Calculated properties

| Formula | Space group | Theory | Result |
|---|---|---|---|
| VSb(PO4)2 | P2_1/m, monoclinic | r2SCAN+U | Curie–Weiss temperature -6.9 K |
| MnHf3Se8 | R-3m, rhombohedral | r2SCAN+rVV10 | ⟨V_Bader⟩(Mn) 10.7 Å³; ⟨V_Bader⟩(Hf) 12.9 Å³; ⟨V_Bader⟩(Se) 31.1 Å³ |
| YCu2Sn2 | P4/nmm, tetragonal | r²SCAN | optical reflectivity R at 450 nm 55 %; optical reflectivity R at 550 nm 58 %; optical reflectivity R at 633 nm 55 %; optical reflectivity R at 650 nm 55 % |
| Y2ScInN | P4/mmm, tetragonal | r²SCAN | shortest Sc–N distance 2.25 angstrom; shortest Y–N distance 2.40 angstrom; shortest Y–In distance 3.29 angstrom |
| ZrFe5 | P6/mmm, hexagonal | r²SCAN | Zr 4d contribution to N(EF) in states per eV per Zr atom 0.46; Fe 3d contribution to N(EF) in states per eV per Fe atom 0.39 |
| CaYSb | I4/mmm, tetragonal | r2SCAN+rVV10 | density of states at the Fermi level 0.54 per eV per atom |
| Ta3Be2 | P4/mbm, tetragonal | r²SCAN | plasma frequency ωp 4.78 eV; Fermi-surface rms average of vF 4.19 ×10⁵ m/s; bulk resistivity × electron mean free path 9.56 ×10⁻¹⁶ Ω m²; ωp,min 4.20 eV; highest plasma frequency ωp in any direction 5.78 eV; ρλ product along the best axis 6.91 ×10⁻¹⁶ Ω m² |
| Sr8Co8O23 | Fmm2, orthorhombic | r2SCAN+U | net magnetic moment μ 0.03 μ_B/atom |